Computed values

[LAK] HfRuP in P-62m (remark: not checked against measurements; the lattice has imaginary phonons at 295 K in one or more functionals): ballistic conductance per unit area across the (0001) plane = 0.706 ×10¹⁵ S/m², ballistic conductance per unit area across the (10-10) plane = 0.280 ×10¹⁵ S/m², ballistic conductance per unit area across the (11-20) plane = 0.281 ×10¹⁵ S/m², ballistic conductance per unit area across the (10-11) plane = 0.619 ×10¹⁵ S/m², orientation-averaged ballistic conductance per unit area = 0.463 ×10¹⁵ S/m²
[DFT (r2SCAN)] Si in Fd-3m, Si vacancy at the 30° Shockley partial, Burgers vector 1/6⟨112⟩, line along ⟨110⟩, glide plane (111), core structure: glide set, with its core atoms paired along the line, one defect per 15.4 Å of line (remark: this method missed its lab check): Eb to the dislocation (Eb > 0 attractive), EF − E_VBM = 0.14 eV = 1.72 eV, Eb to the dislocation (Eb > 0 attractive), EF − E_VBM = 0.73 eV = 1.52 eV
[rev-vdW-DF2//r2SCAN+rVV10] originally pristine α-quartz SiO₂(0001) siloxane surface that has adsorbed 4.9 HBr per square nanometer, 1.44 nm² cell (remark: a rebuilt layer, which a real surface needn't reach): shift of the vacuum level from the unmodified surface, relative to the potential deep in the slab = -0.75 eV
[optB88-vdW//r2SCAN+rVV10] amorphous MoO3 with 4.1 OH per nm² (a model of molybdenum's native oxide), reaction Ru(tmm)(CO)3 → Ru(tmm)(CO)2* + CO (Ru(tmm)(CO)3 = tricarbonyl(trimethylenemethane)ruthenium), 1.46 nm² cell (remark: r2SCAN+rVV10 missed its lab check on barriers; a lower path may exist; its electronic state is in doubt; may be too low, as electrons probably enter the slab's coarsely sampled conduction band; one patch of a glass that a learned potential made): Ea from the adsorbed state = 1.82 eV, transition-state energy relative to the separated reactants = 0.91 eV
[hybrid DFT (HSE06)] one N atom replacing one O atom in amorphous In-Ga-Zn oxide (In:Ga:Zn atomic ratio 3:1:1), at an O site originally bonded to Ga at 1.83 Å, In at 2.07 Å, In at 2.20 Å, Fermi level at the conduction band minimum, against ½N2 and ½O2 (remark: a learned potential made the glass; not checked against measurements, and a related check on crystals missed; a single hole may be bound too weakly; one site in one model): formation energy in charge state 0 = 4.47 eV
[harmonic transition-state theory on RPBE//rev-vdW-DF2] reaction Co(tmeda)Cl2* → CoCl2* + tmeda* on Co(0001), tmeda: tetramethylethylenediamine (remark: a bond is so stretched that an adsorbate may be little more than its pieces; a lower path, on which other bonds change too, may exist; the barrier may be far too high, as the path may not begin at the reactant's lowest pose; it probably has a faster way to split; only an estimate, as no saddle converged): 200 °C forward rate constant, log10(k/s⁻¹) = -10.3, 300 °C forward rate constant, log10(k/s⁻¹) = -6.4, 400 °C forward rate constant, log10(k/s⁻¹) = -3.6
[r2SCAN on r2SCAN+rVV10 geometries] clean Mo(110) surface, reacted PhSH (split into C6H5S (on Mo) and H (on Mo)), coverage 0.89 per nm² (remark: other products may be lower): work function of the adsorbate-covered surface = 3.98 eV
[harmonic transition-state theory on RPBE//rev-vdW-DF2] reaction SiH3OC(CH3)(CHC(CH3)(O))* → acac* + SiH3* on Sc/Si-terminated ScSi(010) (axes c < a < b), acac: acetylacetonate (remark: the program warned about an electronic state; a lower, chelated state may have been missed; it probably has a faster way to split): 200 °C forward rate constant, log10(k/s⁻¹) = 12.1, 300 °C forward rate constant, log10(k/s⁻¹) = 12.3, 400 °C forward rate constant, log10(k/s⁻¹) = 12.5
[optB88-vdW//r2SCAN+rVV10] bare W(110), inhibitor layer of 1-hexene (bound by BuCHCH2 → C6H11* + ½ H2), 1.48 nm² cell (remark: r2SCAN+rVV10 missed its lab check on layers' densities and losses): reaction energy per molecule for raising the grafting density from 0 to 0.7 nm⁻² = -1.70 eV, reaction energy per molecule for raising the grafting density from 0.7 to 1.3 nm⁻² = -1.79 eV, reaction energy per molecule for raising the grafting density from 1.3 to 2 nm⁻² = -1.29 eV, reaction energy per molecule for raising the grafting density from 2 to 2.7 nm⁻² = -1.88 eV, reaction energy per molecule for raising the grafting density from 2.7 to 3.4 nm⁻² = -0.52 eV, reaction energy per molecule for raising the grafting density from 3.4 to 4 nm⁻² = -0.12 eV
[LAK on r2SCAN geometries] amorphous In-Ga mixed oxide with a molar In-to-Ga ratio of 1:1, O atom (bonded to 2 In and 2 Ga; to 1 In and 2 Ga without the defect; 3.30 Å from the defect) at an O vacancy (charge 0; the missing O was bonded to 2 In and 1 Ga; nearest metals In at 1.8 Å, In at 2.3 Å, Ga at 3.0 Å, Ga at 3.1 Å and Ga at 3.3 Å) (remark: such values missed their lab check; a learned potential made the glass; the sign means little, as η is near 1): ¹⁷O quadrupole coupling constant (C_Q) = 1.23 MHz
[DFT (r2SCAN)] bixbyite diindium trioxide, Si–H complex (Si(In)–Hᵢ), charge +2, C1 symmetry, local vibrational mode: the 3rd highest of 7, a bend or wag of H across its bond to O: mode frequency (harmonic) = 938 cm⁻¹, harmonic frequency with the defect's H replaced by D = 687 cm⁻¹, harmonic wavenumber after ¹⁶O → ¹⁸O isotopic substitution of one oxygen atom 0.98 Å from the defect's hydrogen = 936 cm⁻¹
[r2SCAN+rVV10//rev-vdW-DF2] the reaction Al(N(CH3)2)2(Cp)* → Al(N(CH3)2)(Cp)* + N(CH3)2* on Al/Ni-terminated NiAl(110) (remark: the same calculation in rev-vdW-DF2 missed its lab check): reaction barrier measured from the adsorbed reactant = 0.72 eV, transition-state energy relative to the gas-phase reactant = -1.96 eV
[HSE06 ΔSCF on r2SCAN+rVV10 geometries] amorphous InGaZnO₄ bearing 6.9 OH groups per square nanometer, surface Zn atom (bonded to 4 O; 1.5 Å below the adsorbate-free surface's top heavy atom) beside the adsorbed product of the step O-H* + O-Mg(C5H5)* → (O)2Mg* + CpH (earlier: MgCp2 binds at O-H and loses Cp as CpH), coverage 0.86 per nm² (remark: its lab check passed, but had no case like this; one small patch, and a learned potential made the glass; the surface is metastable, as it has a lower form; its calibration, in a metal, may not carry over; the product may have lower forms): Zn 2p3/2 core-electron binding energy (CEBE) from the adsorbate-free substrate's vacuum level on a scale anchored to one measured line = 1026.05 eV
[r2SCAN + Boltzmann transport with electron-phonon scattering] ZrAuGa in P-6m2, #187 (remark: this method missed its lab check): phonon-limited electrical resistivity along a at 295 K = 45.2 μΩ cm, c-axis phonon-limited resistivity at 295 K = 91.2 μΩ cm, phonon-limited resistivity 3/Tr(σ) at 295 K = 54.4 μΩ cm, EMFP at 295 K (ρλ product / phonon-limited resistivity) = 7.52 nm
[hybrid DFT (HSE06)] H_i near the Si₃N₄/GaN interface, both polar faces of GaN, 1.8 Å into the amorphous Si3N4 from interface 2, the N face, (000-1), of GaN against Si3N4, bonded to 1 N at charge +1, bonded to 1 Si at charge -1 (remark: one site in one model; shallow levels aren't counted): charge state stable throughout the band gap of GaN = 1 e
[r2SCAN+rVV10//rev-vdW-DF2] dissociation of adsorbed SiCl₄ into adsorbed SiCl₃ and Cl on Ni/Si-terminated NiSi(010) (b < a < c setting) (remark: the same calculation in rev-vdW-DF2 missed its lab check): reaction barrier measured from the adsorbed reactant = 0.51 eV, transition-state energy relative to the gas-phase reactant = 0.05 eV